A Zn atom (bonded to 5 O at 1.91 to 2.40 Å) in amorphous In-Zn oxide (In:Zn = 1:2) (defect-free, quenched sample 3) was studied in r2SCAN with semicore states (remark: such values missed their lab check; a learned potential made the glass), where its quadrupole coupling C_Q of ⁶⁷Zn equals -18.9 MHz.

the reaction MoOCl4* → MoCl4* + O* on Si-terminated tetragonal MoSi2(112) precovered with 16.9 Si per nm² (1.24 nm² cell) was studied in harmonic transition-state theory on r2SCAN+rVV10//rev-vdW-DF2 (remark: the same calculation in rev-vdW-DF2 missed its lab check on clean surfaces' barriers; the surface itself rearranges; the layer rearranges into a lower form than its reference; the layer has a lower arrangement that the search missed; counts from the reactant's rearranged layer; only an estimate, as no saddle converged), where its log10 of the forward rate constant in s⁻¹ (200 °C) equals 10.8, its log10 of the forward rate constant in s⁻¹ (300 °C) equals 11.1, its log10 of the forward rate constant in s⁻¹ (400 °C) equals 11.3 and its log10 of the backward rate constant in s⁻¹ (300 °C, per site at unit coverages) equals -1.7.

An H atom (neighbours Zn at 1.75 Å (which has 3 O), Zn at 1.79 Å (3 O), Zn at 1.90 Å (4 O); nearest O at 2.54 and 2.55 Å) at interstitial H (charge -1; as H on metal; nearest metals Zn at 1.7 Å, Zn at 1.8 Å, Zn at 1.9 Å, Zn at 2.6 Å and Zn at 3.3 Å) in amorphous Ga-Zn oxide (Ga:Zn = 1:2) was studied in HSE06 on r2SCAN geometries (remark: such values missed their lab check, which had only other elements; a learned potential made the glass; usually not the lowest form at this charge), where its quadrupole coupling C_Q of ²H equals -0.042 MHz and its field-gradient asymmetry η equals 0.52.

Within r2SCAN ΔSCF, a pair made of Sc substituting for Si and interstitial C (Sc$_\text{Si}$–C$_\text{i}$) in 4H-SiC in P6$_{3}$mc (4H polytype, charge -1, on the Si site with 4 C at 1.88 to 1.89 Å and the C site with 4 Si at 1.89 Å, atom: C with 1 C at 1.35 Å, 1 Si at 1.72 Å and 1 Sc at 2.10 Å, part of the defect) (remark: such values missed their lab check) is found to have an initial-state part of the C 1s shift (relative to the mean over C's sites in the perfect crystal) of 0.10 eV.

Within LAK on r2SCAN geometries, a Ga atom (bonded to 4 O; 3.84 Å from the defect) at an O vacancy (charge 0; the missing O was bonded to 2 In and 2 Ga; nearest metals Ga at 1.0 Å, Ga at 2.2 Å, In at 2.2 Å, In at 2.8 Å and Ga at 3.2 Å) in amorphous In-Ga oxide (In:Ga = 1:5) (remark: such values missed their lab check; a learned potential made the glass; the sign means little, as η is near 1) is found to have a quadrupole coupling C_Q of ⁷¹Ga of 21.3 MHz.

the gas-phase protolysis TaH3Cp2 + CH3C(O)OH → TaH2(CH3C(O)O)Cp2 + H2 was studied in ωB97X-D3(BJ), where its Ta-H distance (reacting bond in the first reactant) equals 1.77 Å, its Ta-H Mayer bond order (reacting bond in the first reactant) equals 0.92, its Hirshfeld charge on the Ta in the first reactant equals 0.25 e, its H-O distance (reacting bond in the second reactant) equals 0.97 Å and its H-O Mayer bond order (reacting bond in the second reactant) equals 0.95.

Within HSE06 on r2SCAN geometries, an O atom (bonded to 1 In, 2 Ga and 1 Zn; 3.75 Å from the defect) at an O vacancy holding two H (charge +2; as one H on metal and a hydroxyl; the missing O was bonded to 2 Ga and 1 Zn; nearest metals Ga at 1.6 Å, Zn at 2.7 Å, Ga at 2.8 Å, Ga at 2.8 Å and Ga at 3.1 Å) in amorphous In-Ga-Zn-O (In:Ga:Zn = 1:2:1) (remark: such values missed their lab check; a learned potential made the glass) is found to have a quadrupole coupling C_Q of ¹⁷O of -1.18 MHz.

An O atom (bonded to 3 In at 2.08 to 2.10 Å) (the lower in coupling of 2 such) in amorphous indium-zinc oxide (5:1 In:Zn) (non-defective cell, melt-quench realization 3) was studied in r2SCAN with semicore states (remark: such values missed their lab check; a learned potential made the glass; the sign means little, as η is near 1), where its quadrupole coupling C_Q of ¹⁷O equals -5.21 MHz.

Within PBEsol + harmonic transition-state theory on rescaled r2SCAN geometries and vibrations, N migration by the interstitial mechanism in VSi2 in P6222 (in the fastest direction, within the (001) plane) (remark: not checked against measurements) is found to have a log10 of the diffusivity in m²/s (100 °C) of -13.9, a log10 of the diffusivity in m²/s (400 °C) of -10.7, a log10 of the diffusivity in m²/s (800 °C) of -9.2, an activation energy of diffusion (Arrhenius slope at 400 °C) of 0.54 eV and a log10 of the diffusion prefactor D0 in m²/s (400 °C) of -6.7.

Within HSE06//r2SCAN+rVV10, a lone rhodium adatom on monolayer WS$_{2}$ (remark: the same calculation in r2SCAN+rVV10 missed its lab check on barriers) is found to have a hopping diffusion barrier in the easiest direction of 0.635 eV.

Within DFT (r2SCAN), the 36 Ga atoms in amorphous In-Ga oxide (In:Ga = 1:1) (defect-free, quenched sample 8) (remark: not checked against measurements; a learned potential made the glass) is found to have a mean initial-state Ga 1s binding-energy shift (of the 20 bonded to 4 O, relative to the mean of all) of 0.00 eV and a mean initial-state Ga 1s binding-energy shift (of the 16 bonded to 5 O, relative to the mean of all) of 0.01 eV.

Within r2SCAN+rVV10 on rescaled rev-vdW-DF2 geometries, outward diffusion of F at the Rh(110) surface (1.6 F atoms/nm², from its most stable site 2.15 to 4.3 Å deep to that up to 2.15 Å deep) (remark: not checked against measurements) is found to have an overall barrier (without zero-point energy) of 0.06 eV.